First-principles data

the reaction CoO(Me-amd)* → Co(Me-amd)* + O* on Co(0001), Me-amd: N,N'-dimethylacetamidinate; rev-vdW-DF2; TS Co···O distance (bond cleavage): 2.51 angstrom; transition-state imaginary-mode wavenumber with immobile slab atoms, sign dropped: 119 1/cm; net Bader charge of the adsorbate at the transition state: -1.35 e; ΔZPE‡ (forward): -0.05 eV